Simulation summary

Formula; Space group; Case; experimental value; Theory; Remark; Average electron effective mass [m_e]
NaGeNO; Pca21; -; -; PBE; -; 0.33
marcasite FeS2; Pnnm, orthorhombic; -; -; r2SCAN; -; 1.55
GeSiO4; P21; +1.5% biaxial strain in the (001) plane; -; PBE; -; 0.58
MgHg3Zn4S8; Pm; +0.75% uniaxial strain along [100]; -; PBEsol; -; 0.11
CaGaGeH; P3m1, trigonal; ε_biax = -1% in the (0001) plane; -; revPBE; doubtful; 0.28
Pb3SnTe4; Cmmm; -; -; PBEsol; doubtful: the gap is so narrow that the bands may be inverted; 0.11
LiAsO2; P3m1, trigonal; -; -; r2SCAN+D3(BJ); -; 1.14
TiSnS4 (titanium tin sulfide); P-3m1, trigonal; ε_biax = +1.6% in the (0001) plane; -; PBE+D3(BJ); doubtful: the gap is so narrow that the bands may be inverted; 0.73
GaP (gallium phosphide); -; +2% [110] uniaxial strain, lateral dimensions fixed; unstrained GaP (F-43m): electron mass 0.34 m_e (300 K, optical); PBE+D3; -; 0.19
Sc5Al2N7 (scandium aluminum nitride); R-3m, rhombohedral; uniaxially strained by +1% along [0001]; -; PBE; -; 0.30
Cd6MgSeTe6; Cm; -; -; r2SCAN; -; 0.11
ZnSiN2; P3m1, trigonal; -; -; LDA; -; 0.28